BaIn4Bi2(001) [No. 136], film thickness 8.0 Å by DFT-r2SCAN => electron work function 3.51 eV
TiCo2NiSi2(010) [No. 11], film thickness 7.3 Å by DFT (LDA) => electron work function 4.82 eV
WPt5Zn4(110) [No. 123], film thickness 5.9 Å by DFT-r2SCAN => electron work function 4.84 eV
Ta9Nb2(100) [No. 12], film thickness 7.7 Å by v2-sregTM => electron work function 4.00 eV
CoSn4(010) [No. 68], film thickness 5.7 Å by vdW-DF3-opt1 => electron work function 4.31 eV
Hf4CN3(10-10) [No. 164], film thickness 10.9 Å by DFT-HSE06 => electron work function 3.39 eV
Ni5In [Cmmm], (100) surface, 7.3 Å film by DFT-r2SCAN (remark: doubtful) => electron work function 4.59 eV
Ir2Rh(0001) [No. 164], film thickness 19.8 Å by DFT-r2SCAN => electron work function 5.55 eV
NbW2Mo4(110) [No. 69], film thickness 3.9 Å by DFT-PBEsol => electron work function 4.25 eV
Sn2GeS2Se4, Bi substituting for Sn in a sheet, Bi doping level: 25% by DFT-HSE06 (remark: doubtful) => electron work function 6.20 eV
PtGaSi(100) [No. 129], film thickness 10.3 Å by MVS => electron work function 4.74 eV
CoNiCu3 [R3m], (11-20) surface, 5.0 Å film by SOGGA => electron work function 4.45 eV